TiO2 (structure type: anatase), (101) film at -1% biaxial strain, space group C2/m, the ideal anatase cell's axes, single domain at 0 K and fixed strain by r²SCAN+rVV10 with PBEsol's Born charges and ε∞ (remark: this method missed its lab check) → out-of-plane ε_r between E = −1 and +1 MV/cm 58.3, change in out-of-plane polarization from 0 to 1 MV/cm 5.07 μC/cm2, stored energy density U (E = 1 MV/cm, out of plane) 2.52 J/cm³